Compound	Symmetry	Case	Functional	Remark	Formation energy E_f [eV]
monoclinic Sc4InAl2N7	Cm	neutral In on the Al site (site 2 of 2), 42-atom cell, from the pure elements	optB88-vdW	doubtful: it includes the strain energy of another functional's geometry	3.5
hexagonal Ni2Si3	P6_3/mmc	neutral vacant Si site (6-fold site), 40-atom cell, Si-rich	BLYP	doubtful: it includes the strain energy of another functional's geometry	1.2